Simulation summary

| formula | case | method | remark | IE_v [eV] |
|---|---|---|---|---|
| gaseous Co(CO)(NO)(PH3) | name: carbonyl(nitrosyl)(phosphine)cobalt | ωB97M-V//ωB97X-D3(BJ) | not checked against measurements; spin-contaminated; not a one-electron transition, so may not be a spectrum's first strong band | 7.15 |